1. gas-phase dissociative electron attachment e⁻ + RuH(hfac)(CO)2 → RuH(CO)2 + hfac⁻, hfac: hexafluoroacetylacetonato: B2GP-PLYP-D3(BJ)//ωB97X-D3(BJ) (remark: not checked against measurements) 0 K thermochemical limit for the reaction 0.98 eV
2. fragmentation of an isolated Cr(C2H4)(CO)5 molecule into Cr(CO)5⁻ and C2H4 upon electron attachment: PBE0-D3(BJ)//ωB97X-D3(BJ) (remark: not checked against measurements) 0 K thermochemical limit for the reaction -1.04 eV
3. the gas-phase dissociative electron attachment e⁻ + PtCl2(cod) → PtCl(cod) + Cl⁻, cod: 1,5-cyclooctadiene: r2SCAN-D4//ωB97X-D3(BJ) (remark: not checked against measurements) 0 K thermochemical limit for the reaction 0.16 eV
4. gas-phase dissociative electron attachment e⁻ + TeCl(OtBu) → TeCl⁻ + OtBu: ωB97M-V//ωB97X-D3(BJ) (remark: not checked against measurements) 0 K thermochemical limit for the reaction -0.03 eV
5. gas-phase dissociative electron attachment e⁻ + AlMe2(NHtBu) → AlMe(NHtBu) + CH3⁻: CCSD(T)//ωB97X-D3(BJ) (remark: not checked against measurements) 0 K thermochemical limit for the reaction 3.50 eV
6. gas-phase dissociative electron attachment e⁻ + W(CO)4(py) → W(CO)3(py)⁻ + CO, py: pyridine: ωB97M-V//ωB97X-D3(BJ) (remark: not checked against measurements) 0 K thermochemical limit for the reaction 0.02 eV
7. the gas-phase ion-pair formation e⁻ + WCl5(thf) → WCl5⁻ + THF⁺ + e⁻, thf: tetrahydrofuran: B2GP-PLYP-D3(BJ)//ωB97X-D3(BJ) (remark: not checked against measurements) 0 K thermochemical limit for the reaction 7.24 eV
8. the gas-phase dissociative ionization e⁻ + Co(CO)3(NO) → Co(CO)2(NO)⁺ + CO + 2 e⁻: CCSD(T)//ωB97X-D3(BJ) (remark: not checked against measurements; some of this molecule's thresholds have a large triples correction) 0 K thermochemical limit for the reaction 9.43 eV
9. electron-impact ionization of the gaseous tetrahydrofuran adduct of WOCl4 with loss of neutral THF, giving WOCl4⁺ and 2 electrons, thf: tetrahydrofuran: r2SCAN-D4//ωB97X-D3(BJ) (remark: not checked against measurements) 0 K thermochemical limit for the reaction 11.04 eV
10. gas-phase dissociative electron attachment e⁻ + ZrH(vinyl)3 → ZrH(vinyl)2 + C2H3⁻: PBE0-D3(BJ)//ωB97X-D3(BJ) (remark: not checked against measurements) 0 K thermochemical limit for the reaction 2.85 eV
11. gas-phase dissociative ionization e⁻ + Ti(GeH3)(NMe2)3 → Ti(GeH3)(NMe2)2 + NMe2⁺ (rearranged) + 2 e⁻: PBE0-D3(BJ)//ωB97X-D3(BJ) (remark: not checked against measurements) 0 K thermochemical limit for the reaction 9.34 eV
12. gas-phase dissociative electron attachment e⁻ + Co(CO)(NO)(py) → Co(CO)(py)⁻ + NO, py: pyridine: ωB97M-V//ωB97X-D3(BJ) (remark: not checked against measurements; spin-contaminated; a ground state's spin is unsure) 0 K thermochemical limit for the reaction 0.90 eV
13. gas-phase dissociative electron attachment e⁻ + Hf(NiPr2)(OMe)3 → Hf(NiPr2)(OMe)2 + OCH3⁻: PBE0-D3(BJ)//ωB97X-D3(BJ) (remark: not checked against measurements) 0 K thermochemical limit for the reaction 3.55 eV
14. gas-phase dissociative ionization e⁻ + CrCp(OH) → Cr(OH) + Cp⁺ + 2 e⁻: r2SCAN-D4//ωB97X-D3(BJ) (remark: not checked against measurements) 0 K thermochemical limit for the reaction 11.30 eV
15. gas-phase dissociative electron attachment e⁻ + Hf(vinyl)4 → Hf(vinyl)3⁻ + C2H3: CCSD(T)//ωB97X-D3(BJ) (remark: not checked against measurements) 0 K thermochemical limit for the reaction 3.23 eV
16. the gas-phase dissociative ionization e⁻ + Mg(EtCp)(OH) → Mg(EtCp) + OH⁺ + 2 e⁻: CCSD(T)//ωB97X-D3(BJ) (remark: not checked against measurements) 0 K thermochemical limit for the reaction 17.65 eV
17. gas-phase ion-pair formation e⁻ + Ti(NMe2)2 → Ti(NMe2)⁻ + NMe2⁺ (rearranged) + e⁻: ωB97M-V//ωB97X-D3(BJ) (remark: not checked against measurements) 0 K thermochemical limit for the reaction 8.44 eV
18. the gas-phase ion-pair formation e⁻ + WCl4(OiPr)2 → WCl4(OiPr)⁻ + OiPr⁺ (rearranged) + e⁻: B2GP-PLYP-D3(BJ)//ωB97X-D3(BJ) (remark: not checked against measurements) 0 K thermochemical limit for the reaction 6.30 eV
19. gas-phase dissociative ionization e⁻ + CrCp(OH) → CrCp⁺ + OH + 2 e⁻: CCSD(T)//ωB97X-D3(BJ) (remark: not checked against measurements) 0 K thermochemical limit for the reaction 10.93 eV
20. gas-phase ion-pair formation e⁻ + BCpMe2 → BCpMe⁺ + CH3⁻ + e⁻: ωB97M-V//ωB97X-D3(BJ) (remark: not checked against measurements) 0 K thermochemical limit for the reaction 8.43 eV
21. gas-phase ion-pair formation e⁻ + TiF2(NMe2) → TiF2⁻ + NMe2⁺ (rearranged) + e⁻: CCSD(T)//ωB97X-D3(BJ) (remark: not checked against measurements) 0 K thermochemical limit for the reaction 8.55 eV
22. gas-phase dissociative ionization e⁻ + NbF5(PMe3) → NbF5 + PMe3⁺ + 2 e⁻: PBE0-D3(BJ)//ωB97X-D3(BJ) (remark: not checked against measurements) 0 K thermochemical limit for the reaction 8.75 eV
23. gas-phase dissociative ionization e⁻ + ZrCl2(NMe2)2 → ZrCl2(NMe2) + NMe2⁺ (rearranged) + 2 e⁻: r2SCAN-D4//ωB97X-D3(BJ) (remark: not checked against measurements) 0 K thermochemical limit for the reaction 9.59 eV
24. gas-phase dissociative ionization e⁻ + MgCp(vinyl) → MgCp⁺ + C2H3 + 2 e⁻: B2GP-PLYP-D3(BJ)//ωB97X-D3(BJ) (remark: not checked against measurements) 0 K thermochemical limit for the reaction 9.65 eV